Calculations on a (110)-oriented surface of orthorhombic Ge1 O16 Sn7 [Immm, #71] (4 O termination above Sn₃Ge, from the bulk band edges) with DFT (r2SCAN) yield an electron affinity (EA) of 6.54 eV.

Calculations on the (11-22) surface of Ba(ClO4)2·3H2O [P63/m] (ending in O over half a plane of H and 2 O, from the bulk band edges) with hybrid DFT (HSE06) yield an electron affinity (EA) of 1.37 eV.

Calculations on a (101̄)-oriented surface of monoclinic Cr1 F2 O2 [P2₁/c, #14] (O termination above F, from the bulk band edges) with hybrid DFT (HSE06) yield an electron affinity (EA) of 5.88 eV.

With hybrid DFT (HSE06), we obtain for a (201)-oriented surface of brannerite-type ZnV₂O₆ (O termination above O, from the bulk band edges) an electron affinity (EA) of 5.67 eV.

With r²SCAN+U, we obtain for a (001)-oriented surface of monoclinic Ba1 Mo2 O16 P4 [P2₁/c, #14] (O (out of MoO₂) termination above a half-occupied layer of O, a half-occupied layer of O₂P₂, a half-occupied layer of O, MoO (out of MoO₂) and OP, from the bulk band edges) an electron affinity (EA) of 5.11 eV.

With hybrid DFT (HSE06), we obtain for a (100)-oriented surface of monoclinic C4 F12 N2 O8 S4 Zn1 [P2₁/c, #14] (F termination above F, from the bulk band edges) an electron affinity (EA) of 1.69 eV.

Calculations on a (011)-oriented surface of orthorhombic Cr1 Mg1 O4 [Cmcm, #63] (4 O termination above Cr, from the bulk band edges) with DFT (r2SCAN) yield an electron affinity (EA) of 5.78 eV.

Calculations on a (301̄)-oriented surface of monoclinic Fe2 In1 O4 [P2/c, #13] (O (out of InO₂) termination above Fe, O (out of InO₂), Fe, O, InO (out of InO₂), O, Fe, O, InO (out of InO₂) and O, from the bulk band edges) with DFT (r2SCAN) yield an electron affinity (EA) of 4.32 eV.